First-principles data

Calculations on vanadia [Cm, monoclinic] with r2SCAN+rVV10 yield an energy of formation of -2.5 eV/atom. Experimentally, V2O5 (Pmmn) has a formation enthalpy of -373 kcal/mol (298 K). With r2SCAN+rVV10, we obtain for Sn₂GeO₆ [Pnnm, orthorhombic] an energy of formation of -1.9 eV/atom.